DFT results

At the PBEsol on HSE06 geometries level, C on Si's site next to interstitial Cr in diamond cubic Si (Fd-3m) (charge 0, spin 2, about Cs symmetry, nucleus: Cr with 1 C at 2.08 Å and 8 Si at 2.39 to 2.95 Å, part of the defect and with the most spin) (remark: transition-metal guests' couplings missed their lab check; the orbital term is left out, and may be large) shows an isotropic component of the chromium-53 hyperfine tensor of 8.13 MHz and a b(⁵³Cr) (hyperfine convention A∥ = a_iso + 2b) of -3.05 MHz.